Simulation summary

[DFT-r2SCAN] CoCu₃Ga₄Y₂ [P4̄m2]: heat of formation = -0.46 eV/atom
[r2SCAN+rVV10] Ba₂MgRh [R3m]: heat of formation = -0.17 eV/atom
[DFT-r2SCAN] V6Rh5Pt [Immm]: heat of formation = -0.46 eV/atom
[DFT-r2SCAN] BiS₄Y₆ [Cmcm]: heat of formation = -1.85 eV/atom
[DFT-r2SCAN] Li₂Mg₂NiPtSn₂ [P4̄m2]: heat of formation = -0.52 eV/atom
[DFT-r2SCAN] Pd6Ag5Te [Immm]: heat of formation = -0.14 eV/atom
[DFT-r2SCAN] Ag₅Au₃ [Cmmm]: heat of formation = -0.07 eV/atom
[DFT-r2SCAN] Ge₆Rh₄Sr [I4̄2m]: heat of formation = -0.55 eV/atom
[r2SCAN+rVV10] C13H15N3S [Cc]: heat of formation = 0.00 eV/atom
[DFT-r2SCAN] AlCu [P6/mmm]: heat of formation = -0.17 eV/atom [measured: AlCu (η2, C2/m): formation enthalpy = -39.9 kJ/mol]
[DFT-r2SCAN] AgIn5Ga [C2/c]: heat of formation = 0.03 eV/atom
[DFT-r2SCAN] F₉KZn₃ [P6/mmm]: heat of formation = -2.26 eV/atom